{"formula": "BeZnB", "sg": "F-43m", "xc": "AM05", "compression modulus [GPa]": 143}